Relaxed structures from a DFT study of Zn on Al's site next to Zn on Al's site in AlN (P63mc)

They can include metastable forms, forms that only their symmetry keeps from distorting, and reference structures, such as a clean host or a free molecule. Many lattices were held, and may come from another functional. Learned potentials proposed many of the starting structures, and made any amorphous part.

A supercell with the defect (78 Al, 80 N and 2 Zn atoms, charge +1, net moment 3 μB), relaxed in HSE06:
160
Lattice="-12.4285 0 0 6.2142 -5.3817 9.9579 -1.5536 13.4542 0" pbc="T T T"
Al -7.759 4.494 0.003
Al -4.67 4.493 0.002
Al -12.422 7.154 0
Al -9.312 7.169 0.002
Al -6.218 7.17 0.003
Al -3.116 7.155 0.002
Al -10.869 9.826 0.005
Al -4.665 9.829 0.006
Al -1.553 9.776 0.015
Al -7.767 9.86 0
Al -9.31 12.572 0.008
Al -6.224 12.574 0.008
N -7.761 -0.894 1.899
N -4.666 -0.893 1.899
N -9.312 1.804 1.898
N -6.214 1.793 1.898
N -3.115 1.806 1.899
N 0 1.818 1.9
N -10.869 4.489 1.902
N -7.762 4.488 1.905
N -4.665 4.487 1.903
N -1.558 4.488 1.9
N -9.316 7.17 1.905
N -6.216 7.171 1.906
N -3.111 7.166 1.903
N 0.003 7.164 1.903
N -1.553 9.833 1.905
N -10.872 9.85 1.904
N -7.766 9.867 1.903
N -4.662 9.853 1.904
N -10.866 -0.897 2.061
N -1.56 -0.896 2.062
Al -7.764 0.903 2.491
Al -4.662 0.904 2.492
Al -10.872 0.966 2.49
Al -1.556 0.967 2.491
Al -9.315 3.599 2.488
Al -6.213 3.587 2.489
Al -3.113 3.602 2.491
Al 0 3.614 2.491
Al -10.869 6.278 2.494
Al -7.765 6.276 2.498
Al -4.665 6.275 2.496
Al -1.555 6.277 2.493
Al -3.116 8.948 2.5
Al 0.01 8.947 2.5
Al -9.312 8.958 2.492
Al -6.22 8.959 2.493
Al -10.817 11.625 2.497
Al -4.717 11.627 2.499
Al -1.553 11.59 2.508
Al -7.766 11.66 2.49
N -9.32 -1.794 4.388
N -6.213 -1.789 4.384
N -3.107 -1.794 4.389
N 0 -1.801 4.392
N -7.767 0.897 4.387
N -4.659 0.898 4.388
N -1.553 0.898 4.385
N 1.553 0.896 4.384
N -9.322 3.585 4.386
N -6.212 3.583 4.387
N -3.105 3.589 4.39
N 0 3.591 4.39
N -7.767 6.279 4.405
N -4.663 6.278 4.399
N -1.553 6.279 4.394
N 1.556 6.279 4.398
N -9.321 8.971 4.392
N -6.214 8.971 4.393
N -3.107 8.966 4.395
N 0 8.966 4.394
Al -7.762 -0.892 4.982
Al -4.665 -0.891 4.982
Al -1.558 -0.894 4.982
Al 1.558 -0.895 4.981
Al -9.314 1.795 4.979
Al -6.213 1.792 4.979
Al -3.114 1.798 4.98
Al 0 1.801 4.981
Al -7.766 4.474 4.968
Al -4.662 4.48 4.977
Al -1.554 4.485 4.983
Al 1.556 4.482 4.977
Al -9.322 7.179 4.981
Al -6.212 7.178 4.982
Al -3.107 7.17 4.982
Al 0 7.17 4.982
Al -1.553 9.849 4.991
Al -7.767 9.873 4.974
Al -4.659 9.861 4.983
Al 1.552 9.861 4.982
N -6.214 -3.572 6.866
N -3.1 -3.581 6.875
N 0 -3.589 6.882
N 3.101 -3.581 6.874
N -7.771 -0.896 6.875
N -4.655 -0.895 6.876
N -1.549 -0.895 6.872
N 1.55 -0.897 6.872
N -6.213 1.786 6.877
N -3.103 1.792 6.876
N 0 1.793 6.873
N 3.103 1.786 6.874
N -7.768 4.464 6.865
N -4.661 4.475 6.877
N -1.552 4.484 6.883
N 1.556 4.477 6.876
N -9.322 7.184 6.896
N -6.213 7.183 6.896
N -3.106 7.175 6.883
N 0 7.176 6.882
Al -7.768 6.256 7.415
Al 1.55 6.269 7.45
Al -6.213 -1.78 7.469
Al -3.103 -1.786 7.471
Al 0 -1.793 7.47
Al 3.104 -1.786 7.469
Al -7.768 0.896 7.468
Al -4.656 0.898 7.468
Al -1.551 0.897 7.47
Al 1.551 0.895 7.468
Al -6.212 3.575 7.464
Al -3.104 3.584 7.47
Al -0.001 3.585 7.469
Al 3.105 3.576 7.464
Al -4.656 6.267 7.451
Al -1.553 6.277 7.467
Al -6.217 8.998 7.462
Al -3.108 8.971 7.469
Al 0.002 8.971 7.469
Al 3.111 8.999 7.462
N -7.769 6.145 9.336
N -1.555 -4.481 9.371
N 1.556 -4.479 9.371
N -4.664 -4.346 9.352
N 4.664 -4.345 9.352
N -3.092 -1.768 9.368
N 0 -1.792 9.369
N 3.094 -1.766 9.367
N -6.213 -1.739 9.365
N -4.649 0.904 9.367
N -1.548 0.897 9.367
N 1.545 0.897 9.367
N 4.657 0.904 9.368
N -6.205 3.561 9.368
N -3.097 3.575 9.37
N -0.006 3.576 9.37
N 3.097 3.562 9.367
N -4.588 6.213 9.357
N 1.482 6.215 9.357
N -1.552 6.276 9.368
Zn -6.196 7.248 9.851
Zn 3.091 7.25 9.851
Al -3.094 -3.553 9.955
Al 0 -3.582 9.956
Al 3.094 -3.551 9.956
Al -6.214 -3.518 9.955
Al -4.65 -0.882 9.956
Al 4.653 -0.883 9.956

A supercell with the defect (78 Al, 80 N and 2 Zn atoms, charge +1, net moment 1 μB), relaxed in HSE06:
160
Lattice="-12.4285 0 0 6.2142 -5.3817 9.9579 -1.5536 13.4542 0" pbc="T T T"
Al -12.5 1.847 0.015
Al -3.114 1.804 0
Al -10.911 4.509 0.006
Al -7.751 4.49 0.01
Al -4.664 4.486 0.002
Al -1.575 4.505 0.001
Al -9.319 7.162 0
Al -6.209 7.172 0.004
Al -3.114 7.176 0.003
Al -7.754 9.847 -0.001
Al -4.658 9.867 0.001
Al -1.557 9.856 0.001
Al -9.263 12.521 -0.001
Al -3.128 12.569 0.002
N -7.747 -0.909 1.901
N -4.655 -0.894 1.901
N -1.561 -0.89 1.904
N -6.202 1.795 1.899
N -3.108 1.8 1.9
N -0.022 1.81 1.903
N -10.889 4.493 1.903
N -7.762 4.489 1.904
N -4.664 4.484 1.901
N -1.562 4.491 1.9
N -9.32 7.164 1.902
N -6.211 7.174 1.905
N -3.111 7.172 1.902
N -0.005 7.178 1.898
N -10.868 9.851 1.9
N -7.761 9.856 1.904
N -4.659 9.867 1.905
N -1.557 9.857 1.9
N -10.87 -0.908 2.078
N -9.317 1.806 2.053
Al -10.931 0.934 2.508
Al -7.709 0.867 2.491
Al -4.651 0.897 2.492
Al -1.571 0.901 2.5
Al -6.21 3.588 2.494
Al -3.111 3.592 2.493
Al -0.015 3.608 2.501
Al -9.324 3.658 2.502
Al -10.882 6.29 2.492
Al -7.761 6.286 2.494
Al -4.661 6.275 2.493
Al -1.557 6.283 2.49
Al -9.313 8.955 2.486
Al -6.208 8.965 2.494
Al -3.113 8.96 2.49
Al 0 8.966 2.49
Al -10.814 11.62 2.496
Al -7.746 11.648 2.488
Al -1.611 11.625 2.497
Al -4.667 11.658 2.492
N -9.321 -1.794 4.389
N -6.215 -1.79 4.385
N -3.108 -1.794 4.395
N -0.003 -1.793 4.391
N -7.771 0.901 4.385
N -4.662 0.899 4.39
N -1.556 0.899 4.394
N 1.548 0.901 4.394
N -9.324 3.593 4.393
N -6.215 3.589 4.391
N -3.107 3.587 4.391
N -0.002 3.59 4.394
N -7.766 6.28 4.395
N -4.661 6.277 4.394
N -1.551 6.277 4.388
N 1.552 6.279 4.389
N -9.324 8.968 4.383
N -6.212 8.969 4.401
N -3.105 8.969 4.39
N 0 8.969 4.387
Al -7.765 -0.897 4.98
Al -4.664 -0.895 4.976
Al -1.56 -0.893 4.983
Al 1.552 -0.903 4.982
Al -9.319 1.8 4.984
Al -6.209 1.8 4.982
Al -3.111 1.796 4.984
Al -0.015 1.803 4.991
Al -7.761 4.488 4.983
Al -4.658 4.482 4.98
Al -1.558 4.487 4.984
Al 1.545 4.492 4.987
Al -9.324 7.176 4.976
Al -6.21 7.171 4.981
Al -3.103 7.17 4.973
Al -0.001 7.174 4.98
Al -7.775 9.869 4.964
Al -4.654 9.865 4.976
Al -1.55 9.858 4.978
Al 1.552 9.857 4.978
N -6.23 -3.575 6.86
N -3.096 -3.591 6.889
N 0.008 -3.586 6.873
N 3.105 -3.582 6.873
N -7.777 -0.889 6.873
N -4.669 -0.896 6.875
N -1.554 -0.9 6.881
N 1.55 -0.895 6.875
N -6.219 1.794 6.878
N -3.108 1.787 6.881
N 0 1.791 6.882
N 3.102 1.795 6.876
N -7.769 4.483 6.879
N -4.658 4.476 6.878
N -1.551 4.477 6.88
N 1.555 4.485 6.882
N -9.325 7.182 6.874
N -6.209 7.173 6.895
N -3.095 7.165 6.868
N 0.004 7.176 6.877
Al -3.116 -1.788 7.449
Al -6.229 8.986 7.406
Al -6.225 -1.785 7.462
Al -0.001 -1.797 7.469
Al 3.103 -1.791 7.467
Al -7.772 0.903 7.469
Al -4.665 0.9 7.468
Al -1.555 0.896 7.472
Al 1.552 0.897 7.472
Al -6.213 3.589 7.469
Al -3.102 3.581 7.472
Al 0.003 3.586 7.473
Al 3.105 3.59 7.472
Al -7.78 6.28 7.46
Al -4.639 6.268 7.462
Al -1.542 6.27 7.47
Al 1.554 6.28 7.47
Al -3.085 8.951 7.458
Al 0.005 8.967 7.466
Al 3.101 8.974 7.46
N -1.442 -4.56 9.349
N -4.775 -4.415 9.324
N 1.575 -4.488 9.366
N 4.645 -4.476 9.364
N -6.24 -1.766 9.365
N -0.002 -1.801 9.371
N 3.1 -1.788 9.367
N -3.134 -1.704 9.358
N -4.672 0.91 9.368
N -1.549 0.891 9.37
N 1.552 0.893 9.369
N 4.653 0.909 9.367
N -6.213 3.595 9.369
N -3.09 3.564 9.371
N 0.012 3.576 9.371
N 3.105 3.583 9.37
N -4.545 6.217 9.358
N -1.512 6.249 9.368
N -7.849 6.253 9.357
N 1.553 6.277 9.369
Zn -6.173 7.128 9.846
Zn -3.024 -3.603 9.859
Al 0.032 -3.594 9.956
Al -6.223 1.802 9.956
Al -4.64 4.455 9.957
Al 0.012 7.172 9.955
